{"compound": "CrGaSe3", "space_group": "Cmc21", "system": "sheet, 2 layers", "method": "r2SCAN+rVV10", "maximum atom-resolved spin moment [Bohr magnetons]": 3.049}